Computed values

Task: estimate the DFT-HSE06 result for the silicon-silicon pair (Si_Y–Si_Y) in bixbyite Y2O3 (charge +1, spin 1/2, on the Y site with 6 O at a mean 2.28 Å and the Y site with 6 O at a mean 2.28 Å, about C1 symmetry, nucleus: Y with 6 O at 2.17 to 2.56 Å, with the most spin) (remark: hardly checked against measurements for such a metal; this charge is never the stable one; the orbital term is left out, and may be large; the isotropic part lacks core polarization).
Answer: isotropic ⁸⁹Y hyperfine coupling a -106 MHz and axial ⁸⁹Y hyperfine coupling b (A∥ = a + 2b) -3.13 MHz